According to AM05, Sc3Cu (space group Cmcm) (remark: doubtful: it includes the strain energy of another functional's geometry) has a formation energy of -0.06 eV per atom.
At the RPA@PBEsol level, cubic Co2CrSn (space group Fm-3m, cubic) (remark: doubtful: it includes the strain energy of another functional's geometry) shows a formation energy of 0.03 eV per atom.
According to MACE-MPA-0 (machine-learned potential), In4NP2As (space group P3m1) has a formation energy of -0.05 eV per atom.
According to SCAN, orthorhombic N4Ta2TiZr (space group Pmm2, orthorhombic) has a formation energy of -1.54 eV per atom.
At the PET-OMat-S (machine-learned potential) level, monoclinic Mg5S5SeSn (space group Pm, monoclinic) shows a formation energy of -1.18 eV per atom.
At the r²SCAN+D3(BJ) level, orthorhombic Cl3CuLi (space group Cmc2_1, orthorhombic) shows a formation energy of -1.25 eV per atom.
According to TPSS, cubic CGaHf3 (space group Pm-3m, cubic) has a formation energy of -0.56 eV per atom.
According to r²SCAN, orthorhombic CdHg2Mg2Te5 (space group C222_1, orthorhombic) has a formation energy of -0.61 eV per atom.